Relaxed structures from a DFT study of Zr at the (11-23)[1-100] symmetric tilt grain boundary in hcp Ru

They can include metastable forms and reference structures, such as a clean host or a free molecule. Learned potentials proposed many of the starting structures, and made any amorphous part.

A periodic cell (155 Ru and 1 Zr atoms), relaxed in r2SCAN with the first 21 atoms held:
156
Lattice="7.0255 -5.8839 0 7.0255 5.8839 0 0 0 26.038" pbc="T T T"
Ru 4.684 -3.165 0
Ru 9.367 -3.165 0
Ru 7.025 2.719 0
Ru 1.209 0.243 0.578
Ru 5.892 0.243 0.578
Ru 10.576 0.243 0.578
Ru 6.915 -2.147 1.208
Ru 4.573 3.737 1.208
Ru 9.257 3.737 1.208
Ru 6.079 -4.632 1.687
Ru 3.737 1.252 1.687
Ru 8.42 1.252 1.687
Ru 7.972 -4.632 24.351
Ru 5.631 1.252 24.351
Ru 10.314 1.252 24.351
Ru 7.135 -2.147 24.83
Ru 4.794 3.737 24.83
Ru 9.478 3.737 24.83
Ru 3.475 0.243 25.46
Ru 8.159 0.243 25.46
Ru 12.842 0.243 25.46
Ru 4.516 -1.293 2.03
Ru 9.198 -1.291 2.027
Ru 6.856 4.594 2.032
Ru 8.399 -3.759 2.554
Ru 6.057 2.126 2.551
Ru 10.741 2.125 2.555
Ru 2.166 -0.335 3.076
Ru 6.849 -0.333 3.072
Ru 11.533 -0.333 3.075
Ru 6.057 -2.789 3.588
Ru 3.716 3.098 3.588
Ru 8.4 3.097 3.591
Ru 6.857 -5.279 4.067
Ru 4.515 0.602 4.072
Ru 9.201 0.605 4.069
Ru 3.721 -1.883 4.54
Ru 8.404 -1.878 4.534
Ru 6.064 4.002 4.542
Ru 2.156 1.54 5.022
Ru 6.84 1.536 5.029
Ru 11.526 1.538 5.028
Ru 1.383 -0.934 5.515
Ru 6.056 -0.929 5.513
Ru 10.751 -0.931 5.515
Ru 6.846 -3.406 6.008
Ru 4.512 2.471 6.008
Ru 9.189 2.47 6.016
Ru 3.717 -0.008 6.484
Ru 8.407 0.003 6.491
Ru 13.089 -0.007 6.501
Ru 4.509 -2.486 7.008
Ru 9.188 -2.479 6.984
Ru 6.846 3.396 6.984
Ru 1.375 0.919 7.474
Ru 6.064 0.906 7.495
Ru 10.743 0.913 7.489
Ru 6.845 -1.542 7.938
Ru 2.157 -1.553 7.97
Ru 11.52 -1.555 7.972
Ru 6.054 -4.052 8.448
Ru 3.713 1.877 8.448
Ru 8.405 1.864 8.46
Ru 4.484 -0.592 8.921
Ru 9.177 -0.628 8.941
Ru 6.853 5.261 8.941
Ru 8.422 -3.12 9.403
Ru 6.046 2.786 9.394
Ru 10.714 2.76 9.429
Ru 2.15 0.322 9.911
Ru 11.527 0.32 9.916
Ru 6.859 0.367 9.931
Ru 10.742 -2.159 10.449
Ru 8.395 3.737 10.444
Zr 6.062 -2.142 10.554
Ru 4.513 1.28 10.949
Ru 9.198 1.262 10.998
Ru 6.834 -4.695 11.063
Ru 6.05 4.602 11.332
Ru 8.475 -1.276 11.358
Ru 3.624 -1.198 11.368
Ru 9.246 -3.764 11.808
Ru 6.905 2.161 11.81
Ru 11.541 2.029 11.883
Ru 1.261 -0.323 12.402
Ru 10.595 -0.327 12.424
Ru 5.849 -0.141 12.539
Ru 4.68 3.135 13.017
Ru 9.332 3.112 13.016
Ru 7.107 -2.69 13.144
Ru 8.163 -0.225 13.595
Ru 12.857 -0.228 13.581
Ru 3.459 -0.272 13.671
Ru 9.477 -3.74 14.238
Ru 7.136 2.15 14.242
Ru 4.83 -3.695 14.259
Ru 10.326 -1.254 14.716
Ru 5.638 -1.238 14.749
Ru 7.978 4.634 14.719
Ru 7.194 -4.585 15.081
Ru 4.856 1.287 15.074
Ru 9.544 1.292 15.072
Ru 3.308 -2.127 15.596
Ru 8.01 -2.123 15.619
Ru 5.658 3.761 15.594
Ru 2.515 0.334 16.125
Ru 7.212 0.342 16.121
Ru 11.891 0.342 16.102
Ru 10.334 -3.093 16.629
Ru 7.996 2.794 16.624
Ru 5.657 -3.091 16.652
Ru 4.852 -0.603 17.12
Ru 9.543 -0.602 17.111
Ru 7.195 5.277 17.114
Ru 7.99 -4.006 17.582
Ru 5.646 1.877 17.573
Ru 10.333 1.877 17.581
Ru 2.524 -1.54 18.069
Ru 7.211 -1.539 18.074
Ru 11.891 -1.541 18.063
Ru 3.299 0.93 18.564
Ru 7.986 0.93 18.562
Ru 12.666 0.927 18.56
Ru 7.2 3.409 19.05
Ru 4.858 -2.475 19.057
Ru 9.544 -2.475 19.052
Ru 0.965 0.002 19.542
Ru 5.649 0.006 19.543
Ru 10.333 0.004 19.54
Ru 7.199 -3.402 20.032
Ru 4.858 2.483 20.029
Ru 9.541 2.482 20.031
Ru 3.299 -0.923 20.52
Ru 7.984 -0.924 20.521
Ru 12.667 -0.926 20.518
Ru 2.524 1.546 21.015
Ru 7.209 1.546 21.013
Ru 11.893 1.544 21.014
Ru 5.645 -1.869 21.509
Ru 10.329 -1.871 21.506
Ru 7.987 4.012 21.506
Ru 7.193 -5.273 21.966
Ru 4.851 0.611 21.967
Ru 9.536 0.611 21.966
Ru 7.992 -2.783 22.45
Ru 5.651 3.1 22.449
Ru 10.335 3.101 22.45
Ru 2.52 -0.33 22.963
Ru 7.205 -0.329 22.964
Ru 11.888 -0.33 22.963
Ru 5.652 -3.755 23.484
Ru 3.31 2.128 23.485
Ru 7.994 2.129 23.484
Ru 4.852 -1.292 24.013
Ru 9.536 -1.292 24.013
Ru 7.194 4.592 24.012

A periodic cell (155 Ru and 1 Zr atoms), relaxed in r2SCAN with the first 21 atoms held:
156
Lattice="7.0255 -5.8839 0 7.0255 5.8839 0 0 0 26.038" pbc="T T T"
Ru 4.684 -3.165 0
Ru 9.367 -3.165 0
Ru 7.025 2.719 0
Ru 1.209 0.243 0.578
Ru 5.892 0.243 0.578
Ru 10.576 0.243 0.578
Ru 6.915 -2.147 1.208
Ru 4.573 3.737 1.208
Ru 9.257 3.737 1.208
Ru 6.079 -4.632 1.687
Ru 3.737 1.252 1.687
Ru 8.42 1.252 1.687
Ru 7.972 -4.632 24.351
Ru 5.631 1.252 24.351
Ru 10.314 1.252 24.351
Ru 7.135 -2.147 24.83
Ru 4.794 3.737 24.83
Ru 9.478 3.737 24.83
Ru 3.475 0.243 25.46
Ru 8.159 0.243 25.46
Ru 12.842 0.243 25.46
Ru 4.518 -1.294 2.03
Ru 9.201 -1.292 2.023
Ru 6.856 4.595 2.029
Ru 8.398 -3.758 2.553
Ru 6.057 2.128 2.556
Ru 10.742 2.128 2.558
Ru 2.163 -0.332 3.071
Ru 6.846 -0.332 3.077
Ru 11.534 -0.329 3.072
Ru 6.059 -2.788 3.595
Ru 3.717 3.101 3.591
Ru 8.4 3.092 3.599
Ru 6.857 -5.279 4.076
Ru 4.51 0.61 4.072
Ru 9.198 0.608 4.079
Ru 3.72 -1.879 4.53
Ru 8.395 -1.874 4.521
Ru 6.065 4.005 4.533
Ru 2.156 1.544 5.021
Ru 6.847 1.536 5.028
Ru 11.525 1.536 5.032
Ru 1.386 -0.934 5.522
Ru 6.064 -0.931 5.507
Ru 10.76 -0.924 5.517
Ru 6.852 -3.407 6.029
Ru 4.508 2.485 6.01
Ru 9.185 2.472 6.011
Ru 3.713 0.004 6.508
Ru 8.4 -0.012 6.521
Ru 13.081 -0.006 6.512
Ru 9.209 -2.465 6.946
Ru 4.5 -2.476 6.989
Ru 6.842 3.401 7.004
Ru 1.373 0.879 7.448
Ru 6.059 0.937 7.473
Ru 10.747 0.928 7.477
Ru 6.808 -1.519 7.948
Ru 2.152 -1.554 7.99
Ru 11.501 -1.554 7.995
Ru 6.01 -4.043 8.461
Ru 3.766 1.844 8.473
Ru 8.387 1.881 8.467
Ru 4.512 -0.617 8.948
Ru 9.2 -0.553 8.94
Ru 6.855 5.274 8.95
Ru 3.711 -3.1 9.422
Zr 8.378 -3.116 9.442
Ru 6.043 2.78 9.433
Ru 6.844 0.308 9.931
Ru 11.524 0.312 9.945
Ru 2.172 0.247 9.957
Ru 6.002 -2.119 10.499
Ru 10.766 -2.141 10.508
Ru 8.382 3.725 10.472
Ru 4.492 1.273 10.997
Ru 9.197 1.283 10.977
Ru 6.782 -4.667 11.085
Ru 3.708 -1.265 11.366
Ru 8.365 -1.228 11.397
Ru 6.059 4.604 11.351
Ru 4.533 -3.743 11.822
Ru 6.914 2.122 11.819
Ru 9.236 -3.757 11.888
Ru 1.223 -0.291 12.42
Ru 5.909 -0.27 12.418
Ru 10.572 -0.257 12.439
Ru 6.995 -2.749 13.014
Ru 9.353 3.121 13.036
Ru 4.717 3.14 13.07
Ru 3.471 -0.26 13.637
Ru 12.838 -0.257 13.623
Ru 8.141 -0.246 13.67
Ru 4.793 -3.74 14.239
Ru 7.128 2.152 14.246
Ru 9.518 -3.723 14.266
Ru 5.647 -1.251 14.714
Ru 10.337 -1.239 14.718
Ru 7.987 4.634 14.715
Ru 7.203 -4.595 15.057
Ru 4.851 1.288 15.081
Ru 9.54 1.294 15.081
Ru 3.317 -2.127 15.594
Ru 8.002 -2.131 15.59
Ru 5.657 3.756 15.604
Ru 2.521 0.328 16.12
Ru 7.208 0.326 16.118
Ru 11.896 0.334 16.116
Ru 5.66 -3.095 16.622
Ru 10.339 -3.095 16.639
Ru 7.995 2.79 16.629
Ru 4.857 -0.609 17.111
Ru 9.54 -0.606 17.111
Ru 7.198 5.278 17.11
Ru 7.989 -4.011 17.573
Ru 5.649 1.873 17.577
Ru 10.332 1.872 17.573
Ru 2.528 -1.543 18.066
Ru 7.211 -1.542 18.064
Ru 11.895 -1.54 18.07
Ru 3.302 0.926 18.562
Ru 7.986 0.929 18.561
Ru 12.669 0.927 18.56
Ru 4.862 -2.479 19.048
Ru 7.202 3.405 19.049
Ru 9.543 -2.479 19.052
Ru 0.967 0.002 19.54
Ru 5.651 0.002 19.54
Ru 10.335 0.002 19.54
Ru 7.2 -3.405 20.027
Ru 4.858 2.48 20.029
Ru 9.543 2.481 20.028
Ru 3.301 -0.928 20.517
Ru 7.983 -0.927 20.517
Ru 12.668 -0.926 20.518
Ru 2.526 1.544 21.013
Ru 7.209 1.544 21.013
Ru 11.893 1.544 21.012
Ru 5.646 -1.873 21.504
Ru 10.33 -1.872 21.506
Ru 7.988 4.011 21.505
Ru 7.195 -5.275 21.965
Ru 4.852 0.609 21.965
Ru 9.536 0.609 21.965
Ru 7.993 -2.783 22.448
Ru 5.651 3.1 22.448
Ru 10.335 3.099 22.448
Ru 2.521 -0.331 22.962
Ru 7.205 -0.331 22.962
Ru 11.889 -0.33 22.963
Ru 5.652 -3.757 23.483
Ru 3.31 2.127 23.483
Ru 7.994 2.128 23.483
Ru 4.853 -1.292 24.012
Ru 9.536 -1.292 24.013
Ru 7.194 4.593 24.013

A slab (155 Ru and 1 Zr atoms, net moment 1 μB), relaxed in r2SCAN with the first 21 atoms held:
156
Lattice="7.0255 -5.8839 0 7.0255 5.8839 0 0 0 37.92" pbc="T T F"
Ru 7.97 -4.627 17.519
Ru 5.629 1.257 17.519
Ru 10.313 1.257 17.519
Ru 7.13 -2.144 17.993
Ru 4.789 3.74 17.993
Ru 9.473 3.74 17.993
Ru 3.472 0.247 18.628
Ru 8.156 0.247 18.628
Ru 12.84 0.247 18.628
Ru 4.683 -3.158 19.201
Ru 9.366 -3.158 19.201
Ru 7.024 2.726 19.201
Ru 1.205 0.25 19.782
Ru 5.889 0.25 19.782
Ru 10.573 0.25 19.782
Ru 6.915 -2.14 20.409
Ru 4.573 3.744 20.409
Ru 9.257 3.744 20.409
Ru 6.074 -4.626 20.891
Ru 3.732 1.258 20.891
Ru 8.415 1.258 20.891
Ru 7.197 -2.757 6.491
Ru 4.855 3.127 6.491
Ru 9.539 3.127 6.491
Ru 3.278 -0.302 6.943
Ru 7.962 -0.302 6.943
Ru 12.645 -0.302 6.943
Ru 4.871 -3.678 7.36
Ru 9.555 -3.678 7.36
Ru 7.213 2.206 7.36
Ru 5.604 -1.213 7.781
Ru 10.288 -1.213 7.781
Ru 7.946 4.671 7.781
Ru 7.219 -4.616 8.257
Ru 4.878 1.268 8.257
Ru 9.561 1.268 8.257
Ru 3.307 -2.156 8.791
Ru 7.99 -2.156 8.791
Ru 5.649 3.727 8.791
Ru 2.5 0.327 9.254
Ru 7.184 0.327 9.254
Ru 11.867 0.327 9.254
Ru 5.635 -3.075 9.743
Ru 10.319 -3.075 9.743
Ru 7.977 2.809 9.743
Ru 4.867 -0.603 10.242
Ru 9.55 -0.603 10.242
Ru 7.208 5.281 10.242
Ru 7.973 -4.014 10.745
Ru 5.631 1.87 10.745
Ru 10.315 1.87 10.745
Ru 2.511 -1.544 11.229
Ru 7.194 -1.544 11.229
Ru 11.878 -1.544 11.229
Ru 3.299 0.928 11.701
Ru 7.982 0.928 11.701
Ru 12.666 0.928 11.701
Ru 4.856 -2.476 12.199
Ru 9.539 -2.476 12.199
Ru 7.197 3.408 12.199
Ru 0.956 0.012 12.697
Ru 5.64 0.012 12.697
Ru 10.323 0.013 12.697
Ru 7.192 -3.4 13.188
Ru 4.85 2.484 13.188
Ru 9.534 2.484 13.188
Ru 3.294 -0.925 13.672
Ru 7.977 -0.926 13.672
Ru 12.661 -0.926 13.672
Ru 2.52 1.545 14.162
Ru 7.204 1.545 14.162
Ru 11.887 1.546 14.162
Ru 5.639 -1.873 14.659
Ru 10.322 -1.873 14.659
Ru 7.981 4.011 14.659
Ru 7.189 -5.273 15.127
Ru 4.847 0.611 15.128
Ru 9.531 0.611 15.128
Ru 7.988 -2.779 15.607
Ru 5.646 3.105 15.607
Ru 10.33 3.105 15.607
Ru 2.513 -0.326 16.122
Ru 7.196 -0.327 16.122
Ru 11.88 -0.327 16.122
Ru 5.647 -3.752 16.642
Ru 3.305 2.132 16.642
Ru 7.989 2.131 16.642
Ru 4.848 -1.285 17.17
Ru 9.532 -1.286 17.171
Ru 7.19 4.598 17.171
Ru 4.514 -1.285 21.234
Ru 9.198 -1.284 21.236
Ru 6.856 4.601 21.234
Ru 8.397 -3.751 21.765
Ru 6.055 2.134 21.765
Ru 10.738 2.132 21.764
Ru 2.165 -0.326 22.287
Ru 6.849 -0.324 22.284
Ru 11.53 -0.324 22.285
Ru 6.061 -2.777 22.797
Ru 3.719 3.103 22.799
Ru 8.402 3.11 22.797
Ru 6.856 -5.273 23.284
Ru 4.517 0.61 23.284
Ru 9.2 0.611 23.282
Ru 3.724 -1.865 23.746
Ru 8.407 -1.869 23.745
Ru 6.064 4.015 23.747
Ru 11.529 1.55 24.235
Ru 2.159 1.551 24.24
Ru 6.844 1.551 24.238
Ru 1.385 -0.914 24.73
Ru 6.069 -0.918 24.73
Ru 10.75 -0.924 24.735
Ru 6.855 -3.39 25.22
Ru 4.508 2.488 25.223
Ru 9.195 2.487 25.226
Ru 3.721 0.004 25.716
Ru 8.405 0.006 25.719
Ru 13.095 0.009 25.716
Ru 4.512 -2.478 26.208
Ru 9.195 -2.469 26.211
Ru 6.852 3.406 26.204
Ru 1.385 0.937 26.702
Ru 6.066 0.923 26.688
Ru 10.746 0.931 26.685
Ru 2.157 -1.533 27.176
Ru 6.843 -1.534 27.178
Ru 11.526 -1.534 27.162
Ru 6.079 -4.002 27.682
Ru 3.725 1.874 27.688
Ru 8.42 1.879 27.667
Ru 4.507 -0.601 28.175
Ru 9.186 -0.604 28.182
Ru 6.844 5.294 28.177
Ru 6.056 2.817 28.643
Ru 3.721 -3.073 28.661
Ru 8.403 -3.078 28.691
Ru 2.19 0.305 29.124
Ru 6.87 0.322 29.108
Ru 11.539 0.346 29.108
Ru 10.769 -2.138 29.625
Ru 8.434 3.743 29.65
Ru 6.113 -2.145 29.678
Ru 6.77 -4.649 30.148
Ru 4.514 1.249 30.114
Ru 9.166 1.301 30.12
Ru 3.734 -1.183 30.57
Ru 8.434 -1.129 30.584
Ru 6.029 4.664 30.564
Ru 4.488 -3.702 30.982
Ru 6.833 2.179 30.96
Zr 9.267 -3.733 31.291
Ru 1.331 -0.321 31.431
Ru 6.093 -0.279 31.432
Ru 10.741 -0.271 31.406

A slab (155 Ru and 1 Zr atoms, net moment 0.5 μB), relaxed in r2SCAN with the first 21 atoms held:
156
Lattice="7.0255 -5.8839 0 7.0255 5.8839 0 0 0 37.92" pbc="T T F"
Ru 7.97 -4.627 17.519
Ru 5.629 1.257 17.519
Ru 10.313 1.257 17.519
Ru 7.13 -2.144 17.993
Ru 4.789 3.74 17.993
Ru 9.473 3.74 17.993
Ru 3.472 0.247 18.628
Ru 8.156 0.247 18.628
Ru 12.84 0.247 18.628
Ru 4.683 -3.158 19.201
Ru 9.366 -3.158 19.201
Ru 7.024 2.726 19.201
Ru 1.205 0.25 19.782
Ru 5.889 0.25 19.782
Ru 10.573 0.25 19.782
Ru 6.915 -2.14 20.409
Ru 4.573 3.744 20.409
Ru 9.257 3.744 20.409
Ru 6.074 -4.626 20.891
Ru 3.732 1.258 20.891
Ru 8.415 1.258 20.891
Zr 7.224 -2.831 6.288
Ru 4.862 3.138 6.488
Ru 9.539 3.12 6.5
Ru 3.283 -0.315 6.934
Ru 12.636 -0.311 6.945
Ru 7.983 -0.25 6.913
Ru 4.825 -3.725 7.349
Ru 9.606 -3.695 7.366
Ru 7.209 2.222 7.356
Ru 5.602 -1.206 7.807
Ru 10.261 -1.212 7.767
Ru 7.945 4.672 7.771
Ru 7.218 -4.626 8.241
Ru 4.883 1.269 8.261
Ru 9.556 1.285 8.295
Ru 3.308 -2.143 8.8
Ru 7.978 -2.139 8.779
Ru 5.649 3.714 8.8
Ru 2.5 0.329 9.249
Ru 7.188 0.321 9.235
Ru 11.861 0.313 9.259
Ru 5.641 -3.083 9.708
Ru 10.32 -3.068 9.749
Ru 7.974 2.815 9.748
Ru 9.549 -0.6 10.245
Ru 7.203 5.276 10.244
Ru 4.868 -0.602 10.261
Ru 7.968 -4.007 10.732
Ru 5.634 1.868 10.745
Ru 10.315 1.862 10.747
Ru 2.514 -1.546 11.234
Ru 7.186 -1.535 11.234
Ru 11.877 -1.546 11.235
Ru 3.292 0.931 11.703
Ru 7.98 0.933 11.702
Ru 12.668 0.922 11.704
Ru 4.859 -2.479 12.19
Ru 9.536 -2.476 12.196
Ru 7.196 3.407 12.188
Ru 0.955 0.015 12.699
Ru 5.641 0.005 12.693
Ru 10.323 0.013 12.703
Ru 7.193 -3.399 13.185
Ru 4.851 2.482 13.191
Ru 9.536 2.485 13.186
Ru 3.295 -0.926 13.672
Ru 7.978 -0.925 13.674
Ru 12.662 -0.92 13.673
Ru 2.521 1.546 14.162
Ru 7.201 1.546 14.166
Ru 11.886 1.546 14.162
Ru 5.639 -1.876 14.658
Ru 10.322 -1.873 14.661
Ru 7.98 4.014 14.661
Ru 7.19 -5.273 15.126
Ru 4.848 0.612 15.126
Ru 9.529 0.612 15.128
Ru 7.987 -2.778 15.605
Ru 5.646 3.104 15.607
Ru 10.329 3.106 15.606
Ru 2.513 -0.326 16.124
Ru 7.196 -0.327 16.122
Ru 11.88 -0.326 16.123
Ru 5.648 -3.753 16.64
Ru 3.306 2.13 16.641
Ru 7.989 2.132 16.642
Ru 4.847 -1.287 17.171
Ru 9.532 -1.286 17.171
Ru 7.191 4.599 17.172
Ru 4.514 -1.284 21.236
Ru 9.197 -1.284 21.236
Ru 6.855 4.6 21.235
Ru 8.397 -3.751 21.764
Ru 6.054 2.133 21.764
Ru 10.738 2.133 21.764
Ru 2.165 -0.325 22.285
Ru 6.849 -0.325 22.285
Ru 11.533 -0.325 22.285
Ru 6.061 -2.779 22.797
Ru 3.719 3.105 22.797
Ru 8.402 3.105 22.797
Ru 6.857 -5.274 23.284
Ru 4.515 0.61 23.284
Ru 9.199 0.61 23.284
Ru 3.724 -1.869 23.748
Ru 8.408 -1.869 23.748
Ru 6.066 4.015 23.748
Ru 2.16 1.55 24.238
Ru 6.844 1.55 24.238
Ru 11.527 1.55 24.238
Ru 1.384 -0.917 24.731
Ru 6.068 -0.917 24.731
Ru 10.752 -0.917 24.731
Ru 6.853 -3.392 25.218
Ru 4.511 2.492 25.218
Ru 9.194 2.492 25.218
Ru 3.724 0.007 25.717
Ru 8.407 0.007 25.717
Ru 13.091 0.007 25.717
Ru 4.51 -2.477 26.213
Ru 9.194 -2.477 26.213
Ru 6.852 3.407 26.213
Ru 1.381 0.932 26.687
Ru 6.065 0.932 26.687
Ru 10.748 0.932 26.687
Ru 2.16 -1.534 27.176
Ru 6.843 -1.534 27.176
Ru 11.527 -1.534 27.176
Ru 6.079 -4.006 27.674
Ru 3.737 1.878 27.674
Ru 8.421 1.878 27.674
Ru 4.506 -0.596 28.173
Ru 9.189 -0.596 28.172
Ru 6.848 5.287 28.173
Ru 3.713 -3.075 28.661
Ru 8.397 -3.075 28.661
Ru 6.055 2.809 28.661
Ru 2.178 0.325 29.123
Ru 6.861 0.325 29.123
Ru 11.545 0.325 29.123
Ru 6.091 -2.137 29.664
Ru 10.775 -2.137 29.664
Ru 8.433 3.747 29.664
Ru 6.817 -4.616 30.136
Ru 4.475 1.268 30.136
Ru 9.159 1.268 30.136
Ru 3.74 -1.195 30.556
Ru 8.424 -1.195 30.556
Ru 6.082 4.689 30.556
Ru 4.489 -3.706 30.973
Ru 9.173 -3.706 30.973
Ru 6.831 2.178 30.973
Ru 1.385 -0.274 31.426
Ru 6.068 -0.274 31.426
Ru 10.752 -0.274 31.426

A slab (156 Ru and 1 Zr atoms, net moment 2 μB), relaxed in r2SCAN with the first 21 atoms held:
157
Lattice="7.0255 -5.8839 0 7.0255 5.8839 0 0 0 37.92" pbc="T T F"
Ru 7.97 -4.627 17.519
Ru 5.629 1.257 17.519
Ru 10.313 1.257 17.519
Ru 7.13 -2.144 17.993
Ru 4.789 3.74 17.993
Ru 9.473 3.74 17.993
Ru 3.472 0.247 18.628
Ru 8.156 0.247 18.628
Ru 12.84 0.247 18.628
Ru 4.683 -3.158 19.201
Ru 9.366 -3.158 19.201
Ru 7.024 2.726 19.201
Ru 1.205 0.25 19.782
Ru 5.889 0.25 19.782
Ru 10.573 0.25 19.782
Ru 6.915 -2.14 20.409
Ru 4.573 3.744 20.409
Ru 9.257 3.744 20.409
Ru 6.074 -4.626 20.891
Ru 3.732 1.258 20.891
Ru 8.415 1.258 20.891
Zr 0.871 0.679 5.794
Ru 7.196 -2.706 6.452
Ru 4.859 3.136 6.489
Ru 9.543 3.083 6.469
Ru 3.277 -0.326 6.918
Ru 7.961 -0.282 6.931
Ru 12.636 -0.338 6.904
Ru 4.899 -3.676 7.327
Ru 9.567 -3.69 7.327
Ru 7.199 2.202 7.355
Ru 5.616 -1.191 7.813
Ru 10.254 -1.216 7.776
Ru 7.963 4.661 7.759
Ru 4.865 1.264 8.246
Ru 7.193 -4.623 8.295
Ru 9.562 1.262 8.271
Ru 3.305 -2.174 8.765
Ru 7.993 -2.165 8.777
Ru 5.647 3.729 8.794
Ru 2.507 0.316 9.229
Ru 11.87 0.345 9.246
Ru 7.185 0.327 9.255
Ru 5.626 -3.056 9.743
Ru 10.321 -3.07 9.765
Ru 7.978 2.795 9.759
Ru 4.858 -0.601 10.244
Ru 9.543 -0.612 10.238
Ru 7.211 5.279 10.238
Ru 5.629 1.87 10.744
Ru 10.318 1.866 10.741
Ru 7.989 -4.007 10.76
Ru 2.509 -1.551 11.222
Ru 7.196 -1.542 11.23
Ru 11.883 -1.54 11.224
Ru 3.292 0.927 11.697
Ru 7.981 0.927 11.697
Ru 12.667 0.93 11.698
Ru 4.855 -2.472 12.202
Ru 9.539 -2.47 12.205
Ru 7.197 3.403 12.201
Ru 0.956 0.009 12.698
Ru 5.637 0.011 12.694
Ru 10.326 0.011 12.698
Ru 7.191 -3.401 13.19
Ru 4.85 2.483 13.187
Ru 9.533 2.484 13.186
Ru 3.293 -0.926 13.669
Ru 7.98 -0.927 13.673
Ru 12.661 -0.925 13.669
Ru 2.519 1.544 14.164
Ru 7.204 1.544 14.163
Ru 11.888 1.546 14.162
Ru 5.639 -1.872 14.66
Ru 10.322 -1.873 14.66
Ru 7.979 4.013 14.661
Ru 7.189 -5.273 15.126
Ru 4.846 0.611 15.126
Ru 9.53 0.613 15.127
Ru 7.988 -2.779 15.608
Ru 5.646 3.104 15.607
Ru 10.33 3.106 15.607
Ru 2.513 -0.328 16.12
Ru 7.197 -0.327 16.122
Ru 11.881 -0.327 16.123
Ru 5.647 -3.752 16.641
Ru 3.306 2.131 16.642
Ru 7.989 2.132 16.643
Ru 4.849 -1.285 17.171
Ru 9.531 -1.285 17.172
Ru 7.189 4.596 17.17
Ru 4.514 -1.284 21.235
Ru 9.197 -1.284 21.236
Ru 6.856 4.6 21.236
Ru 8.397 -3.751 21.764
Ru 6.054 2.133 21.764
Ru 10.738 2.133 21.764
Ru 2.165 -0.325 22.285
Ru 6.849 -0.325 22.285
Ru 11.533 -0.325 22.285
Ru 6.061 -2.779 22.797
Ru 3.718 3.105 22.797
Ru 8.402 3.105 22.797
Ru 6.857 -5.274 23.284
Ru 4.515 0.61 23.284
Ru 9.199 0.61 23.284
Ru 3.724 -1.869 23.748
Ru 8.408 -1.869 23.748
Ru 6.066 4.015 23.748
Ru 2.16 1.55 24.238
Ru 6.844 1.55 24.238
Ru 11.527 1.55 24.238
Ru 1.385 -0.917 24.731
Ru 6.068 -0.917 24.731
Ru 10.752 -0.917 24.731
Ru 6.853 -3.392 25.218
Ru 4.511 2.492 25.218
Ru 9.195 2.492 25.218
Ru 3.724 0.007 25.717
Ru 8.407 0.007 25.717
Ru 13.091 0.007 25.717
Ru 4.51 -2.477 26.213
Ru 9.194 -2.477 26.213
Ru 6.852 3.407 26.213
Ru 1.381 0.932 26.687
Ru 6.065 0.932 26.687
Ru 10.748 0.932 26.687
Ru 2.16 -1.534 27.176
Ru 6.843 -1.534 27.176
Ru 11.527 -1.534 27.176
Ru 6.079 -4.006 27.674
Ru 3.737 1.878 27.674
Ru 8.421 1.878 27.674
Ru 4.506 -0.597 28.173
Ru 9.189 -0.596 28.173
Ru 6.848 5.287 28.173
Ru 3.713 -3.075 28.661
Ru 8.397 -3.075 28.661
Ru 6.055 2.809 28.661
Ru 2.178 0.325 29.123
Ru 6.861 0.325 29.123
Ru 11.545 0.325 29.123
Ru 6.091 -2.137 29.664
Ru 10.775 -2.137 29.664
Ru 8.433 3.747 29.664
Ru 6.817 -4.616 30.136
Ru 4.475 1.268 30.136
Ru 9.159 1.268 30.136
Ru 3.74 -1.195 30.556
Ru 8.424 -1.195 30.556
Ru 6.082 4.689 30.556
Ru 4.489 -3.706 30.973
Ru 9.173 -3.706 30.973
Ru 6.831 2.178 30.973
Ru 1.385 -0.274 31.426
Ru 6.068 -0.274 31.426
Ru 10.752 -0.274 31.426
